* the reaction Ti(N(CH3)2)3(Cp)* → Ti(cyclo[CCHCHCHCH])(N(CH3)2)3* + H* on Si-terminated C54-TiSi2(111) precovered with 17.6 Ti per nm², 1.82 nm² cell: optB88-vdW//rev-vdW-DF2 (remark: the same calculation in rev-vdW-DF2 missed its lab check on clean surfaces' barriers; the program warned about an electronic state; an adsorbed state may be short-lived) activation barrier from the adsorbed reactant 0.13 eV
* HfZrO₄ [Pc, monoclinic], complex of Hf-site Ga and Hf-site Ga, polar orthorhombic phase, Hf and Zr in alternate (001) planes, charge -1, spin 1/2, about C1 symmetry, nucleus: O with 2 Hf at 2.04 to 2.14 Å and 1 Zr at 2.15 Å, 4.92 Å from the atom with the most spin: DD-PBE0 on HSE06 geometries (remark: this charge is never the stable one) isotropic ¹⁷O hyperfine coupling a -3.30 MHz, axial ¹⁷O hyperfine coupling b (A∥ = a + 2b) -3.15 MHz, quadrupole coupling eQVzz/h of ¹⁷O 1.35 MHz, net spin on the atom (in its Voronoi cell) 0.018 electrons
* In₂O₃ in the amorphous state, O atom (bonded to 3 In at 2.06 to 2.09 Å), undefected host, quenched structure no. 6: HSE06 on r2SCAN geometries (remark: such values missed their lab check; a learned potential made the glass) quadrupole coupling C_Q of ¹⁷O 5.92 MHz
* indium zinc oxide (amorphous, 1 In per 1 Zn), Zn atom (bonded to 5 O; 3.56 Å from the defect) at an O vacancy with one H 4.2 Å away (charge +1; as H on metal; the missing O was bonded to 3 In and 1 Zn; the metals nearest to the vacant site are In at 2.0 Å, In at 2.3 Å, In at 2.5 Å, Zn at 2.6 Å and Zn at 2.6 Å): DFT (r2SCAN) (remark: such values missed their lab check; a learned potential made the glass; the sign means little, as η is near 1) quadrupole coupling C_Q of ⁶⁷Zn -10.7 MHz, field-gradient asymmetry η 0.96